Calculated properties

Crystal	Symmetry	System	experimental value	Theory	E$_f$ [eV atom⁻¹]
FeSn2	I4/mcm	-	-	r2SCAN	0.1
Al$_2$Si$_5$C$_5$N$_2$	R3m	-	-	r2SCAN+rVV10	-0.7
Hf$_2$Ni$_4$Cu	C2/m	-	-	r2SCAN	-0.3
tellurium disulfide	R-3m	-	-	r2SCAN+rVV10	0.1
Li$_7$Mn$_4$As$_6$	Pmm2	-	-	r2SCAN	-0.6
Au$_2$Al$_3$	P-3m1	-	-	r2SCAN+rVV10	-0.3
SrRhAl$_4$Si$_2$	P4/mmm	-	-	r2SCAN	-0.4
CsNbO2F2	I4/mcm	-	-	r2SCAN	-3.1
TiRhBe$_2$	Fm-3m	-	-	r2SCAN	-0.5
HfPt$_2$Be$_8$	R3m	-	-	PBEsol	-0.4
MgInAlS$_4$	P2/m	-	-	r2SCAN+rVV10	-1.2
BaLaScTaO$_6$	F-43m	-	-	r2SCAN	-3.4
B1 cesium iodide	-	-	CsI (B2, Pm-3m): formation enthalpy = -1.796 eV/atom (298.15 K)	r2SCAN	-1.8
CaMgZn$_4$Al$_4$Ge$_4$	P-3m1	-	-	r2SCAN	-0.2
InSbS3	P21/m	-	-	r2SCAN+rVV10	-0.5
Ba$_8$Be$_{24}$O$_{31}$	C2	-	-	r2SCAN	-2.9
Ti$_3$SnO$_8$	C2/m	-	-	B3LYP	-2.9
Li6TaTe4I3	R3	-	-	r2SCAN	-1.0
Cd$_4$AsI$_5$	P3m1	-	-	r2SCAN+rVV10	-0.5
Mg$_4$RhCu	P4/nbm	-	-	revTPSS	-0.2
LaNiO3	R-3c	-	-	r2SCAN	-2.5
GeSiTe$_3$	C2	-	-	HSE06	-0.1
Sc$_2$SnO$_4$	Pnma	-	-	B3LYP	-3.0
KSrLaTe$_7$	Cmcm	-	-	rev-vdW-DF2	-0.9
Cr$_2$Nb$_8$Mo$_4$O$_7$	P4/mmm	-	-	r2SCAN	-1.4
Ta$_5$Sb$_4$	I4/m	-	-	r2SCAN	-0.2
CoRh$_3$O$_6$	R3	-	-	r2SCAN	-1.0
NaZnAs	P4/nmm	-	-	HSE06	-0.5
Tb$_4$PtGa$_{12}$	Im-3m	-	-	r2SCAN	-0.7
Sr$_2$LaY$_2$Se$_4$I$_2$	R-3m	-	-	r2SCAN+rVV10	-2.1
Mo$_3$AlGe$_5$	C2	no spin	-	r2SCAN	-0.1
trifluorosulfonium tetrafluoroborate	I23	-	(SF3)(BF4) (phase not stated): formation enthalpy = -2025 kJ/mol (298 K)	r2SCAN+rVV10	-2.4